Calculated properties

[DFT-PBEsol] SrIrRhSe6 [P312]: mean density of states in a window of roughly ±0.2 eV centred on EF = 0.377 states/eV per atom, polycrystalline shear modulus in the Voigt-Reuss-Hill approximation = 21.38 GPa, Young's modulus (Voigt–Reuss–Hill average) = 58.60 GPa, C11 = 124.0 GPa, C12 = 78.24 GPa, C13 = 54.90 GPa
[DFT-r2SCAN] tetragonal GeTiV [I4/mmm, No. 139], +1% uniaxial strain along [100]: mean density of states in a window of roughly ±0.2 eV centred on EF = 0.518 states/eV per atom, ΔE vs. the undeformed cell = 0.185 meV/atom, uniaxial stress σ (positive in tension) = 0.444 GPa
[DFT-HSE06] tetragonal GeYZn2 [P4/mmm, No. 123], +2.4% biaxial strain in the (001) plane, other dimensions held: mean density of states in a window of roughly ±0.2 eV centred on EF = 0.247 states/eV per atom, average Fermi velocity = 10.42 10⁵ m/s, ΔE vs. the undeformed cell = 13.31 meV/atom, average in-plane stress (tensile positive) = 4.407 GPa
[SCAN] tetragonal AlCa4Zn [P4/mmm, No. 123]: mean density of states in a window of roughly ±0.2 eV centred on EF = 0.750 states/eV per atom
[DFT (LDA)] Ga3AlAs2N2 [P3m1]: mean density of states in a window of roughly ±0.2 eV centred on EF = 0.092 states/eV per atom
[DFT (LDA)] ScPt2Sn [P4/mmm]: mean density of states in a window of roughly ±0.2 eV centred on EF = 0.488 states/eV per atom, average Fermi velocity = 5.391 10⁵ m/s
[DFT-r2SCAN] tetragonal BiGa2Sr [P4/mmm, No. 123]: mean density of states in a window of roughly ±0.2 eV centred on EF = 0.467 states/eV per atom
[rev-vdW-DF2] TiCu2Pt2 [I4/mmm]: mean density of states in a window of roughly ±0.2 eV centred on EF = 0.688 states/eV per atom
[HISS] cubic AgAu2Zn [Fm-3m, No. 225], at 16 GPa: mean density of states in a window of roughly ±0.2 eV centred on EF = 0.204 states/eV per atom, average Fermi velocity = 17.51 10⁵ m/s
[DFT-r2SCAN] cubic CuIrSc2 [Fm-3m, No. 225], +0.8% biaxial strain in the (110) plane: mean density of states in a window of roughly ±0.2 eV centred on EF = 0.558 states/eV per atom, average Fermi velocity = 5.110 10⁵ m/s, ΔE vs. the undeformed cell = 1.301 meV/atom, average in-plane stress (tensile positive) = 1.571 GPa
[DFT-HSE06] orthorhombic CPb5Si2 [Cmm2, No. 35]: mean density of states in a window of roughly ±0.2 eV centred on EF = 0.383 states/eV per atom
[DFT-HSE06] orthorhombic CoTa [Cmcm, No. 63]: mean density of states in a window of roughly ±0.2 eV centred on EF = 0.231 states/eV per atom, average Fermi velocity = 3.516 10⁵ m/s
[optB88-vdW] hexagonal CuP2Sc6 [P-62m, No. 189]: mean density of states in a window of roughly ±0.2 eV centred on EF = 1.439 states/eV per atom, maximum site-projected spin moment = 0.000 μB
[AM05] WCrB2 [Amm2]: mean density of states in a window of roughly ±0.2 eV centred on EF = 0.579 states/eV per atom, average Fermi velocity = 4.128 10⁵ m/s
[AM05] tetragonal FeGeLa3 [P4mm, No. 99], on the lattice of La3FeSn: mean density of states in a window of roughly ±0.2 eV centred on EF = 0.547 states/eV per atom
[DFT (LDA)] cubic Cu4MgSc [F-43m, No. 216], -2% uniaxial strain along [111]: mean density of states in a window of roughly ±0.2 eV centred on EF = 0.522 states/eV per atom, ΔE vs. the undeformed cell = 3.500 meV/atom, uniaxial stress σ (positive in tension) = -3.914 GPa
[DFT-HSE06] hexagonal Li5Pd [P-62m, No. 189]: mean density of states in a window of roughly ±0.2 eV centred on EF = 0.296 states/eV per atom
[vdW-DF2] rhombohedral CHf2Sn [R-3m, No. 166]: mean density of states in a window of roughly ±0.2 eV centred on EF = 0.471 states/eV per atom, average Fermi velocity = 5.510 10⁵ m/s
[DFT-r2SCAN] trigonal BaSi2 [P-3m1]: mean density of states in a window of roughly ±0.2 eV centred on EF = 0.287 states/eV per atom, average Fermi velocity = 5.720 10⁵ m/s, ħω_p (directional average) = 3.400 eV, intraband plasma energy for polarisation parallel to the basal plane = 3.622 eV, c-axis Drude plasma frequency = 2.903 eV, ρ0λ averaged over transport directions = 28.56 10⁻¹⁶ Ω m²
[DFT-PBEsol] hexagonal HfZr2 [P6/mmm, No. 191], -0.5% biaxial strain in the (0001) plane: mean density of states in a window of roughly ±0.2 eV centred on EF = 0.761 states/eV per atom, average Fermi velocity = 3.883 10⁵ m/s, ΔE vs. the undeformed cell = 0.816 meV/atom, average in-plane stress (tensile positive) = -1.233 GPa
[r2SCAN+SOC] tetragonal CuHfPdPt [I-4m2, No. 119], +2.4% biaxial strain in the (001) plane: mean density of states in a window of roughly ±0.2 eV centred on EF = 0.371 states/eV per atom, average Fermi velocity = 5.567 10⁵ m/s, average in-plane stress (tensile positive) = 4.680 GPa
[TM] trigonal As2CaMn2 [P-3m1, No. 164], +3% biaxial strain in the (0001) plane (remark: not the ground state): mean density of states in a window of roughly ±0.2 eV centred on EF = 0.720 states/eV per atom, spin polarization around the Fermi energy = -28.17 %, maximum site-projected spin moment = 2.857 μB
[optB86b-vdW] hexagonal AlRuZr [P-62m, No. 189]: mean density of states in a window of roughly ±0.2 eV centred on EF = 0.756 states/eV per atom
[LDA (VWN)] tetragonal As2BaCu2 [P4/nmm, No. 129], on the lattice of BaCu2Sb2: mean density of states in a window of roughly ±0.2 eV centred on EF = 0.422 states/eV per atom
[PBEsol+SOC] tetragonal AuPt2Sc3 [P4/mmm, No. 123]: mean density of states in a window of roughly ±0.2 eV centred on EF = 0.594 states/eV per atom
[DFT (LDA)] tetragonal AlGaIn2S4 [I-42m, No. 121]: mean density of states in a window of roughly ±0.2 eV centred on EF = 0.081 states/eV per atom
[DFT-PBEsol] hexagonal B4TaV [P6/mmm, No. 191]: mean density of states in a window of roughly ±0.2 eV centred on EF = 0.384 states/eV per atom, polycrystalline shear modulus in the Voigt-Reuss-Hill approximation = 234.9 GPa, Young's modulus (Voigt–Reuss–Hill average) = 561.7 GPa, C11 = 665.3 GPa, C12 = 135.3 GPa, C13 = 173.8 GPa
[DFT (LDA)] IrPtNiSi3 [R3m], on the lattice of CoPtNiSi3: mean density of states in a window of roughly ±0.2 eV centred on EF = 0.439 states/eV per atom
[DFT-r2SCAN] orthorhombic CoPdRuW [Pmmm, No. 47]: mean density of states in a window of roughly ±0.2 eV centred on EF = 0.558 states/eV per atom, average Fermi velocity = 4.302 10⁵ m/s, spin polarization around the Fermi energy = 11.03 %, maximum site-projected spin moment = 1.526 μB
[DFT-HSE06] beta-AgMgSb [P4/nmm, No. 129], +2.25% biaxial strain in the (100) plane, other dimensions held: mean density of states in a window of roughly ±0.2 eV centred on EF = 0.115 states/eV per atom, ΔE vs. the undeformed cell = 9.517 meV/atom, average in-plane stress (tensile positive) = 2.893 GPa
[DFT-r2SCAN] MoSi2-type Ti2Pd [I4/mmm]: mean density of states in a window of roughly ±0.2 eV centred on EF = 0.590 states/eV per atom, average Fermi velocity = 4.500 10⁵ m/s, polycrystalline shear modulus in the Voigt-Reuss-Hill approximation = 65.46 GPa, Young's modulus (Voigt–Reuss–Hill average) = 171.8 GPa, C11 = 239.3 GPa, C12 = 102.8 GPa
[DFT-r2SCAN] trigonal In3Pd2 [P-3m1, No. 164], +1.2% uniaxial strain along [0001]: mean density of states in a window of roughly ±0.2 eV centred on EF = 0.276 states/eV per atom, uniaxial stress σ (positive in tension) = 1.538 GPa